Simulation summary

According to M08-HX, Cu substituting for Au in LiAuP2 [Cc] (1 in 10) has a calculated largest gap near EF of 2.570 eV and a calculated occupied-unoccupied gap of 2.570 eV.

At the DFT-PBEsol level, the MgZrPtAg(110) surface [F-43m] (film thickness 4.6 Å) shows a workfunction of 4.17 eV.

At the MS1 level, a (0001)-cut slab of Co (ca. 10 Å thick, outermost cobalt exchanged for iron) shows a calculated bandgap of 0.00 eV.

At the optB88-vdW level, a (100)-cut slab of Sc3SiN (about 9 Å thick, orientation given in the ordered crystal's axes, with gallium in place of the outermost scandium) shows a DOS within ~0.2 eV of EF of 0.552 states/eV per atom.